## Bi1 Sb3 Se3 Te3 (Cm)
PBE+D3(BJ) results
volume: 30 Å³ per atom

## HfZrN2 (P-6m2), (11-20) surface, 4.7 Å film
GGA-PBEsol results
work function: 3.7 eV

## (110) Co1 Fe2 Ni1 surface (P4/mmm), 5.1 Å thin film
GGA-PBE results
density of states within about 0.2 eV of the Fermi level: 1.127 states/eV per atom
spin polarisation near the Fermi level: -57.78 %
largest spin moment on one atom: 2.860 μB

## Cd2 Mg2 S3 Se1 (Pmm2)
DFT-LDA results
lattice constant a: 4.083 Å
lattice constant b: 4.085 Å
lattice constant c: 11.40 Å

## Cs2 O6 S2 Zn1 (R3̄m)
PW91 results
hole mass (harmonic mean over directions): 5.896 m_e

## S1 Se1 Zn2 (P3m1), As on the S site, 1-in-9 doping, with +1% equibiaxial strain parallel to (0001)
GGA-PBE results
computed widest gap near the Fermi level: 1.319 eV
computed gap between filled and empty levels: 0.000 eV

## C4 Ti3 W1 (R3̄m), Zr on the Ti site (site 2 of 2), substituted fraction x = 1/12
GGA-PBE results
substitution energy: 0.5 eV

## (112̄0) Co1 Cu1 surface (P6̄m2), 7.5 Å thin film
GGA-PBE results
mean distance to the nearest neighbour: 2.399 Å
distance between the film's outermost nuclei: 6.254 Å
shortest distance between two atoms: 2.329 Å

## tetragonal barium tetrafluorostannate, 2D form, 1 layer thick
PBE+D3(BJ) results
hole mass (harmonic mean over directions): 1.770 m_e

## (110) cubic aluminum phosphide surface, 15.5 Å thin film
r²SCAN+D3(BJ) results
ionization energy: 6.0 eV

## Al1 Ga2 In1 P4 (C2)
PET-OMAD-S (machine-learned potential) results
volume: 21 Å³ per atom

## Cl8 Hf1 Zr1 (P2)
DFT-LDA results
remark: doubtful
hole mass (harmonic mean over directions): 1.387 m_e